We ran PET-OMAD-S (machine-learned potential) on ordered Ge0.125Si0.875 (space group Cm) ((001) biaxial strain, ε = -0.8%) and found that its strain energy Es is 1.206 meV/atom and its avg. in-plane stress (+ = tension) is -1.234 GPa.
We ran PBEsol on BeMg2Zn2Te5 (space group R3m) (+2.4% uniaxial strain along [1-100], other dimensions held) and found that its strain energy Es is 3.585 meV/atom and its uniaxial stress (tension positive) is 1.638 GPa.